Simulation summary

Crystal, Functional, Remark, ΔE_diss(0 K) [eV]
gas-phase dissociation Se(NHMe)(NEtMe)⁻ (in loosely held pieces) → Se(NEtMe)⁻ + NHMe, ωB97M-V//ωB97X-D3(BJ), not checked against measurements; the ion is at best metastable, 0.41